First-principles data

compound  system  functional  remark  ⁷¹Ga quadrupolar coupling constant C_Q [MHz]
amorphous InGaZnO4  Ga atom (bonded to 4 O; 3.19 Å from the defect) at an O vacancy holding one H (charge -1; as H on metal; the missing O was bonded to 3 In and 1 Zn; nearest metals Zn at 1.6 Å, In at 1.9 Å, In at 2.4 Å, In at 2.4 Å and Ga at 3.5 Å)  LAK on r²SCAN geometries  such values missed their lab check; a learned potential made the glass; metals trap two of the electrons, and in HSE06 such forms are almost never as stable as charge +1  -13.5